Calculated properties

formula & space group & case & functional & remark & result \\
\hline
V_N near the interfaces of SiO$_{2}$ on polar-terminated Al$_{0.25}$Ga$_{0.75}$N & - & 3.2 Å into the Al$_{0.25}$Ga$_{0.75}$N from interface 2 (N-face (000-1) Al$_{0.25}$Ga$_{0.75}$N against SiO$_{2}$), site bonded to 2 Al + 2 Ga & r2SCAN & one site in one model; includes a wider rearrangement of the stack; the same calculation in HSE06 missed its lab check & thermodynamic charge transition level ε(+3/+2) referenced to the Al$_{0.25}$Ga$_{0.75}$N valence band maximum 0.67 eV \\
cristobalite-like GeSe₂ & I-42d & Er atom occupying a Ge lattice site & DD-RSH-CAM & this method missed its lab check & most positive stable charge state 1 e; lowest value of q among the stable charge states -1 e \\
zinc-blende cadmium telluride & - & ($\mathrm{V_{Cd}}$–$\mathrm{H_{i}}$) defect complex, charge +1, Cs symmetry, local vibrational mode: the 3rd highest of 3 found about its light atoms, a bend or wag of H across its bond to Te & r2SCAN & - & kinetic energy distribution (KED) fraction for the H atom in the defect 0.98; vibration angle of the defect's H atom from a ⟨111⟩ direction 22 ° \\
wurtzite GaN & P63mc & P on N's site next to interstitial Ga, net spin 0 μB at charge +3 and 1 μB at charge +2, in a metastable form at charge +2 & HSE06 & one charge is never the lowest (negative U); such energies were too low in their lab check & vertical emission energy for recombination of a conduction band electron with the defect in charge state +3 0.39 eV; vertical photoionization energy for electron emission from charge state +2 1.66 eV; E$_{em}$^vert (h⁺ capture, initial q = +2) 1.55 eV; vertical photoionization energy for hole emission from charge state +3 2.82 eV \\
bare Ru(0001) & - & band of the antisymmetric C-H stretch of CH3 bonded to Si (2 modes per cell) at the reacting site before the step SiMe3* → SiMe2* + Me* (earlier: SiMe3(NMe2) dissociates at its bond to NMe2), 1.0 nm² cell & rev-vdW-DF2 & - & mean bond distance of the stretching bonds 1.102 Å \\
β-Si3N4(0001) with 6.0 NH2 and 6.0 NH per nm² & - & band of the rock of NH2 bonded to Si (mixed with the bend of NH bonded to two Si; the lower in wavenumber of 2 such; one mode per cell) at the reacting site before the step N-MoF5* + NH3 → N-MoF4(NH2)* + HF (earlier: MoF6 binds at N-H and loses F as HF; one surface proton had also moved), 1.5 nm² cell & r2SCAN+rVV10 & not checked against measurements & IR intensity per cell with the field normal to the surface 0.5 km/mol \\
dissociation of adsorbed SiHCl$_{2}$ into adsorbed SiHCl and Cl on Rh(100) & - & - & rev-vdW-DF2 & not checked against measurements & reaction energy relative to isolated adsorbed species, without coadsorbate interactions -0.86 eV \\
gas-phase reaction SiCl(CH$_{3}$)$_{3}$ + HBr → SiBrCl(CH$_{3}$)$_{2}$ + CH$_{4}$ & - & - & ωB97X-D3(BJ) & - & Si–C bond distance (reacting bond, first reactant) 1.86 Å; Mayer bond index for the Si-C bond that reacts in the first reactant 1.15; Hirshfeld stockholder charge of the first reactant's silicon atom 0.39 e; reacting H-Br bond distance in reactant 2 1.42 Å; Mayer bond order (MBO) of the reactive H–Br bond in the second reactant 0.99 \\
one Cr atom on free-standing pristine monolayer 1H-MoS2, at 2% biaxial tension & - & - & rev-vdW-DF2 on r2SCAN+rVV10 geometries & not checked against measurements; assumes that the spin changes freely & E$_{b}$ for penetration through the sheet, from the landing site 1.39 eV \\
rutile TiO2 & P42/mnm & Rh on Ti's site, charge +1, spin 1, about Cs symmetry, nucleus: Rh with 6 O at 1.82 to 1.99 Å, part of the defect and with the most spin & HSE06 & transition-metal guests' couplings missed their lab check; the orbital term is left out, and may be large & isotropic ¹⁰³Rh hyperfine coupling a 37.6 MHz; anisotropic ¹⁰³Rh hyperfine constant b (A∥ = a + 2b) -10.3 MHz \\
diffusion of the pair of substitutional Mo and a vacancy on Si sites along the Σ11 (113)[1-10] symmetric tilt grain boundary in fluorite NiSi2 & - & - & r2SCAN & not checked against measurements; not relaxed in its magnetic state & energy change on moving the defect from bulk NiSi$_{2}$ to the boundary (negative if energetically favourable) -0.37 eV \\
IGZO (InGaZnO$_{4}$) & No. 10 & $\mathrm{S_{O}}$, Ga and Zn ordered in rows, charge 0, Cs symmetry, atom: the defect's S, with 1 Ga and 3 In as neighbours & PBEsol at r2SCAN's lattice & the structure may be metastable in r2SCAN & Einstein frequency along the stiffest axis (all other atoms fixed) 434 cm-1 \\
alpha-alumina & No. 167 & $\mathrm{Rh_{i}}$, charge 0, spin 1/2, about C1 symmetry, nucleus: O with 4 Al at 1.82 to 2.20 Å and 1 Rh at 2.10 Å, 2.1 Å from the atom with the most spin & HSE06 & - & integrated p spin density inside the atomic PAW sphere 0.043 electrons \\
the aqueous cleavage of the Si-Ge bond of SiH(OH)2-GeH3 (a cluster model of SiGe) by acid hydrolysis with H3O⁺ & - & 3 further explicit waters, etchant at 1 mol/L, an alternative to the lowest path found, associative path & ωB97M-V/C-PCM//B3LYP-D4 & this method missed its lab check; a structure keeps a stray imaginary mode; probably too high, as the hydronium must stay beside the bond; ωB97M-V's barriers for Ge and SiGe are far above those from measured etch rates & largest free energy barrier at 25 °C measured from the reactants or any preceding minimum 148.2 kJ mol⁻¹ \\
reaction Ni(Me-amd)2* → Ni(CH3NC(CH3)NCH2)(Me-amd)* + H* on Al/Ni-terminated NiAl(110) precovered with 5.5 C2H5 per nm² & - & 1.64 nm² cell, Me-amd: N,N'-dimethylacetamidinate & r2SCAN+rVV10//rev-vdW-DF2 & the same calculation in rev-vdW-DF2 missed its lab check on clean surfaces' barriers; the barrier may be far too high, as the path may not begin at the reactant's lowest pose; counts from the reactant's rearranged layer; the top may be too high, as its layer is in a higher form than the reactant's; the search may have missed a lower arrangement of the layer; getting through the layer probably has a higher barrier; it binds differently on the clean surface & transition-state energy relative to that on the clean surface, both referenced to the gas phase 3.20 eV \\
layered hexagonal (held flat) ZnO with Na on 8.33% of the cation sites and Y on 8.33% of the cation sites & - & stress-free, one quasi-random Zn40Na4Y4O48 cell & r2SCAN & not checked against measurements & energy above the wurtzite phase 70.9 meV per formula unit \\